First-principles data

| crystal | space group | method | maximum on-site magnetic moment [μB] | μ_0M_s [T] | magnitude of the spin polarisation of the Fermi-level density of states [%] | energy by which FM order is favored over the best competing order [meV per magnetic atom] |
|---|---|---|---|---|---|---|
| MnCo4Ga3 | Fmm2 | r²SCAN | 3.32 | 0.00 | 0.00 | -9 |